Simulation summary

vdW-DF predicts that rhombohedral NaNCO [#160] (-2% (112̄0) biaxial strain) has an energy relative to the unstrained structure of 3.019 meV/atom and a direction-averaged in-plane stress σ_ip (positive for tension) of -1.430 GPa.
PET-OMat-S (machine-learned potential) gives rock-salt NbC [Fm-3m] (+1.6% biaxial strain in the (111) plane, other dimensions held) an energy relative to the unstrained structure of 10.90 meV/atom and a direction-averaged in-plane stress σ_ip (positive for tension) of 9.420 GPa.
MACE-MPA-0 (machine-learned potential) gives tetragonal AlSc₃N₄ [#139] (+1% (001) biaxial strain) an energy relative to the unstrained structure of 2.671 meV/atom and a direction-averaged in-plane stress σ_ip (positive for tension) of 3.875 GPa.
PET-OMAD-S (machine-learned potential) predicts that tetragonal AlBN₂ [#115] (+1% (110) biaxial strain) has an energy relative to the unstrained structure of 2.226 meV/atom and a direction-averaged in-plane stress σ_ip (positive for tension) of 4.328 GPa.
Vashishta (force field) gives 2H-SiC (ε = +2.4% along [0001], all other strain components zero) an energy relative to the unstrained structure of 7.224 meV/atom and a uniaxial tensile stress (negative in compression) of 9.479 GPa.
GFN1-xTB (tight binding) predicts that zinc-blende BP (ε = -1.5% along [110], all other strain components zero) has an energy relative to the unstrained structure of 3.077 meV/atom and a uniaxial tensile stress (negative in compression) of -5.601 GPa.
rev-vdW-DF2 gives Ga2AlBN4 [P-42m] (+1.5% biaxial strain in the (001) plane) an energy relative to the unstrained structure of 4.295 meV/atom and a direction-averaged in-plane stress σ_ip (positive for tension) of 4.935 GPa.
GFN1-xTB (tight binding) gives tetragonal B₂NP [#122] (under biaxial strain of +1.5% in the (110) plane, other dimensions fixed) an energy relative to the unstrained structure of 7.417 meV/atom and a direction-averaged in-plane stress σ_ip (positive for tension) of 8.829 GPa.
DFT (PBEsol) gives wurtzite ZnS [#186] (under biaxial strain of +1.5% in the (0001) plane, other dimensions fixed) an energy relative to the unstrained structure of 4.124 meV/atom and a direction-averaged in-plane stress σ_ip (positive for tension) of 2.634 GPa.
EAM (force field) predicts that L12 Co₃Ta [#221] (ε = +2% along [001], all other strain components zero) has an energy relative to the unstrained structure of 4.314 meV/atom and a uniaxial tensile stress (negative in compression) of 5.473 GPa.
GFN1-xTB (tight binding) gives SnGe [F-43m] (+3% biaxial strain in the (001) plane, other dimensions held) an energy relative to the unstrained structure of 20.92 meV/atom and a direction-averaged in-plane stress σ_ip (positive for tension) of 3.698 GPa.
GFN1-xTB (tight binding) gives cubic BAs [F-43m] (-2.25% uniaxial strain along [110]) an energy relative to the unstrained structure of 6.854 meV/atom and a uniaxial tensile stress (negative in compression) of -7.644 GPa.
PET-OMAD-S (machine-learned potential) predicts that antifluorite Na₂S (under biaxial strain of +2% in the (001) plane, other dimensions fixed) has an energy relative to the unstrained structure of 3.777 meV/atom and a direction-averaged in-plane stress σ_ip (positive for tension) of 1.304 GPa.
MACE-MPA-0 (machine-learned potential) gives B11 AgTi [#129] (-1.5% (001) biaxial strain) an energy relative to the unstrained structure of 2.629 meV/atom and a direction-averaged in-plane stress σ_ip (positive for tension) of -1.628 GPa.
SevenNet-l3i5 (machine-learned potential) predicts that trigonal Zn₂CaSb₂ [#164] (-2% (0001) biaxial strain) has an energy relative to the unstrained structure of 4.713 meV/atom and a direction-averaged in-plane stress σ_ip (positive for tension) of -1.440 GPa.
GFN1-xTB (tight binding) predicts that AlAs (ε = +1% along [111], all other strain components zero) has an energy relative to the unstrained structure of 0.772 meV/atom and a uniaxial tensile stress (negative in compression) of 1.142 GPa.
PET-OMAD-S+D3(BJ) (machine-learned potential) predicts that cuprite Cu₂O (under biaxial strain of -1.5% in the (001) plane, other dimensions fixed) has an energy relative to the unstrained structure of 4.835 meV/atom and a direction-averaged in-plane stress σ_ip (positive for tension) of -4.336 GPa.
WC predicts that L12 Ag₃Mg (under biaxial strain of -2.4% in the (001) plane, other dimensions fixed) (remark: doubtful) has an energy relative to the unstrained structure of 12.66 meV/atom.
PBE+D2 predicts that hexagonal graphite (C) (+2.4% (0001) biaxial strain) has an energy relative to the unstrained structure of 36.49 meV/atom and a direction-averaged in-plane stress σ_ip (positive for tension) of 26.91 GPa.
BKS (force field) gives low quartz (SiO₂) (+2% (0001) biaxial strain) an energy relative to the unstrained structure of 2.890 meV/atom and a direction-averaged in-plane stress σ_ip (positive for tension) of 1.766 GPa.
PBE+D3(BJ) gives cubic BN [#216] (-3% (001) biaxial strain) an energy relative to the unstrained structure of 31.80 meV/atom and a direction-averaged in-plane stress σ_ip (positive for tension) of -29.92 GPa.
GFN1-xTB (tight binding) predicts that BeTe [F-43m] (+1% uniaxial strain along [111]) has an energy relative to the unstrained structure of 1.168 meV/atom and a uniaxial tensile stress (negative in compression) of 1.730 GPa.
PET-OMAD-S (machine-learned potential) predicts that rhombohedral ZnMgO₂ [#166] (+0.75% (112̄0) biaxial strain) has an energy relative to the unstrained structure of 1.096 meV/atom and a direction-averaged in-plane stress σ_ip (positive for tension) of 2.475 GPa.
DFT (r2SCAN) predicts that β-Mg₂Si (uniaxial [111] strain of +1.2%) has an energy relative to the unstrained structure of 1.096 meV/atom and a uniaxial tensile stress (negative in compression) of 1.377 GPa.
GFN1-xTB (tight binding) gives omega-phase Ti (-1.5% (0001) biaxial strain) an energy relative to the unstrained structure of 6.401 meV/atom and a direction-averaged in-plane stress σ_ip (positive for tension) of -5.080 GPa.
PET-MAD-S 1.6 (machine-learned potential) gives GaSb (uniaxial [001] strain of -1%) an energy relative to the unstrained structure of 0.376 meV/atom and a uniaxial tensile stress (negative in compression) of -0.459 GPa.
DFT (r2SCAN) predicts that cristobalite-type BPO₄ (+1.5% (001) biaxial strain) has an energy relative to the unstrained structure of 0.782 meV/atom and a direction-averaged in-plane stress σ_ip (positive for tension) of 1.338 GPa.
PET-MAD-S 1.6 (machine-learned potential) predicts that L12 SnPt₃ [#221] (+1% (001) biaxial strain) has an energy relative to the unstrained structure of 1.416 meV/atom and a direction-averaged in-plane stress σ_ip (positive for tension) of 1.335 GPa.
vdW-DF predicts that MgO (under biaxial strain of +2% in the (110) plane, other dimensions fixed) has an energy relative to the unstrained structure of 8.771 meV/atom and a direction-averaged in-plane stress σ_ip (positive for tension) of 6.703 GPa.
PET-OMat-S+D3(BJ) (machine-learned potential) predicts that frankdicksonite (BaF₂) (uniaxial [001] strain of +1.2%) has an energy relative to the unstrained structure of 0.629 meV/atom and a uniaxial tensile stress (negative in compression) of 0.819 GPa.
GFN1-xTB (tight binding) predicts that Si2GeSn [Pmm2] (+2.25% biaxial strain in the (001) plane, other dimensions held) has an energy relative to the unstrained structure of 12.08 meV/atom and a direction-averaged in-plane stress σ_ip (positive for tension) of 3.325 GPa.
MACE-MPA-0 (machine-learned potential) predicts that anti-CdI2-type Ag₂F (uniaxial [11̄00] strain of +1%) has an energy relative to the unstrained structure of 0.248 meV/atom and a uniaxial tensile stress (negative in compression) of 0.518 GPa.